Compound	Space group	Method	Result
Rb3PaSe8	I-42m	r²SCAN+rVV10	conduction-band effective mass parallel to the ab plane 8.1 m_0; m_e* along c 8.1 m_0
MgZrPd	P-62m	r2SCAN	Zr quadrupolar coupling magnitude 14.9 MHz; highest Zr NQR frequency 3.97 MHz
Zn5Ga3	No. 65	r2SCAN	number of electrons in occupied 3d states per Zn atom 10; occupied Zn 3d band centre relative to E_F -7.91 eV; number of electrons in occupied 4s states per Ga atom 1.5; occupied Ga 4s band centre relative to E_F -6.38 eV; number of electrons in occupied 4p states per Ga atom 2.9; occupied Ga 4p band centre relative to E_F -4.33 eV
Y4C2TeS	P-6m2	r2SCAN	unscreened Drude plasma frequency ħω_p 1.57 eV; minimum unscreened plasma energy over polarizations 0.55 eV; lowest bulk plasmon energy 0.55 eV; width Δ(ħω) of the transparency band above the plasmon 0.00 eV; solar absorptance of an opaque sample 68 %; daylight transmittance of a 10 nm film 46 %